{"compound": "disodium hydrogen phosphite", "space_group": "P2_1/c, No. 14", "system": "hole transport", "method": "HSE06+SOC", "remark": "The holes are so heavy that they may hop rather than move in bands, which the calculation assumes", "thermoelectric power at 900 K and a carrier density of 1e+18 cm⁻³ [μV/K]": 860, "thermoelectric power at 900 K and a carrier density of 1e+19 cm⁻³ [μV/K]": 662, "thermoelectric power at 900 K and a carrier density of 1e+20 cm⁻³ [μV/K]": 464, "thermoelectric power at 900 K and a carrier density of 1e+21 cm⁻³ [μV/K]": 266}
{"compound": "YMgScS4", "space_group": "Imma", "system": "holes", "method": "r2SCAN+SOC", "thermoelectric power at 900 K and a carrier density of 1e+18 cm⁻³ [μV/K]": 755, "thermoelectric power at 900 K and a carrier density of 1e+19 cm⁻³ [μV/K]": 557, "thermoelectric power at 900 K and a carrier density of 1e+20 cm⁻³ [μV/K]": 361, "thermoelectric power at 900 K and a carrier density of 1e+21 cm⁻³ [μV/K]": 177}